Simulation summary

Formula; Symmetry; Case; Theory; Isotropic ¹¹B hyperfine coupling constant [MHz]; Dipolar hyperfine coupling T of ¹¹B (A∥ = a_iso + 2T) [MHz]; Nuclear quadrupole coupling constant of ¹¹B [MHz]; net spin within the atom's Voronoi cell [electrons]
BN; F-43m; N on B's site, charge +1, spin 1/2, about C3v symmetry, nucleus: B with 4 N at 1.54 to 1.57 Å, 4.22 Å from the atom with the most spin, mean of 3 alike; DD-PBE0 on HSE06 geometries; 5.64; 0.91; 0.57; 0.006